Task: estimate the PBEsol result for tetragonal cesium vanadium nitride (CsVN2) [I41/amd].
Answer: mean atomic volume 17.7 Å3/atom

Q: What does HSE03 give for the (0001) surface plane of rhombohedral Co3Al4 intermetallic [R-3m] (12.8 Å thin film)?
A: The workfunction is 4.37 eV.

Q: What does HSE06 give for a lead-on-vanadium substitution (Pb_V) in corundum-type V2O3 (1 out of 16)?
A: The mean density of states in a window of roughly ±0.4 eV centred on E_F is 0.009 states/eV per atom, the total spin moment m_s of the cell is 29 μB and the largest on-site spin moment is 1.695 μB.

Q: What does PBEsol give for a neutral missing sulfur atom (v_S) in hexagonal Ti4InN2S [P-6m2] (32 atoms per supercell)?
A: The mean density of states in a window of roughly ±0.4 eV centred on E_F is 0.549 states/eV per atom.